orthorhombic Tb$_4$ZnSi$_3$ in Pmm2 by DFT (r2SCAN) -> G 56.3 GPa, Young's modulus E 138 GPa
orthorhombic SiSe in Pnma by r²SCAN+rVV10 -> G 18 GPa, Young's modulus E 42 GPa
orthorhombic MgZr$_2$O$_5$ in Cmcm by DFT (r2SCAN) -> G 63 GPa, Young's modulus E 166 GPa
rock-salt CaSe in Fm-3m by r²SCAN+rVV10 -> G 37.3 GPa, Young's modulus E 90.9 GPa
orthorhombic LaNiCd in Cmcm by DFT (r2SCAN) -> G 20 GPa, Young's modulus E 54 GPa
AgIn5S8 in F-43m by DFT (r2SCAN) -> G 22 GPa, Young's modulus E 60.6 GPa
hexagonal CsCrF$_4$ in P$\bar{6}$2m by r²SCAN+U -> G 22 GPa, Young's modulus E 54 GPa
orthorhombic Gd$_2$Ni$_8$P in Amm2 by DFT (r2SCAN) -> G 67 GPa, Young's modulus E 175 GPa
monoclinic Ba$_2$RhGe in P2$_1$/m by DFT (r2SCAN) -> G 8 GPa, Young's modulus E 22 GPa
tetragonal Ti$_2$ZnIn in P4/mmm by DFT (PBEsol) -> G 54 GPa, Young's modulus E 141 GPa
cubic KCaCl$_3$ in Pm$\bar{3}$m by r²SCAN+rVV10 -> G 14 GPa, Young's modulus E 37 GPa
CaTh3N4 in Pm-3m by DFT (r2SCAN) -> G 87 GPa, Young's modulus E 224 GPa